Calculated properties

Calculations on the Σ3 (112) symmetric tilt grain boundary about the [1-10] axis in CsCl-type RuAl, with Ta substituting for Al (1.15 solute atoms/nm²) with r2SCAN + Landauer transport (remark: this method missed its lab check on pure metals' clean boundaries; may not be converged) yield an additional specific resistance due to the solute of 0.034 fΩ m², a specific resistance (resistance × area) of 0.689 fΩ m², an average reflection probability R of 48.4 % and a Landauer conductance per unit area of 0.7023 ×10¹⁵ S/m². Calculations on a Pca2_1 ZrO2 (101) slab in vacuum (8 cation layers) (polar axis [001], coverage of 3 H2O per 37 Å² on each face, with 1 H⁺ per 37 Å² shifted from the positive face to the negative face) with r2SCAN+rVV10 (remark: not checked against measurements; sensitive to the arrangement of H; the k-mesh can miss a band edge) yield an ionization energy I at the face with positive polarization charge of 5.53 eV, an IP (P⁻ surface) of 5.78 eV, a χ (P⁺ surface) of 1.08 eV, an electron affinity χ of the negatively poled surface of 1.33 eV and a calculated bandgap (counting any surface states) of 4.45 eV.